Computed values

## indium hafnium oxide (In2Hf2O7) (C2/m)
DSH results
theoretical band gap: 5.63 eV

## calcium silver tin selenide (CaAg2SnSe4) (I-4)
GW (G₀W₀@r²SCAN) results
theoretical band gap: 1.59 eV

## scandium zirconium nitride (Sc3ZrN4) (Cmmm), lattice parameters set to Sc3TiN4 values
hybrid DFT (HSE06) results
theoretical band gap: 0.00 eV

## sulphur dioxide (SO2) (P1), at p = 0.5 GPa
WC results
theoretical band gap: 2.80 eV

## aluminum zirconium nitride (Al2ZrN2) (C2/m)
HSE06+D3(BJ) results
theoretical band gap: 0.00 eV

## strontium hafnate (SrHfO3) (R-3)
TPSSh results
theoretical band gap: 5.70 eV
measured: SrHfO3 (cubic perovskite, Pm-3m): band gap = 6.1 eV

## Ti-Ta-W-Ag compound TiTaWAg (P4mm), lattice parameters set to TiTaWRu values
hybrid DFT (HSE06) results
theoretical band gap: 0.00 eV

## Y-La-Ir-Zn compound YLaIrZn (F-43m)
r²SCAN-L results
theoretical band gap: 0.00 eV

## HCFC-31 (CH2ClF) (P2_1), at p = 4 GPa
HSE06+D3 results
theoretical band gap: 8.10 eV

## Cs2SeI4 (I4/mmm)
hybrid DFT (HSE06) results
theoretical band gap: 2.58 eV

## alpha-cristobalite SiO2 (P41212), +1% uniaxial strain along [001]
hybrid DFT (HSE06) results
theoretical band gap: 7.38 eV
measured: unstrained SiO2 (hexagonal, P3121): band gap = 8.9 eV (direct)

## B4PAsSb2 (R3m), under uniaxial strain of +1% in the [11-20] direction, other dimensions fixed
v2-sregTM results
theoretical band gap: 0.46 eV

## strontium indium iodide (SrIn2I4) (C2/m)
DFT (r2SCAN) results
theoretical band gap: 2.50 eV

## AlBP2 (Pmc2_1)
hybrid DFT (HSE06) results
theoretical band gap: 1.13 eV

## Ti-Ni compound TiNi2 (Cmcm)
DFT (LDA) results
theoretical band gap: 0.00 eV

## Zr-Pt-Ag compound ZrPtAg (I4mm), lattice parameters set to TiPtAg values
OFR2 results
theoretical band gap: 0.00 eV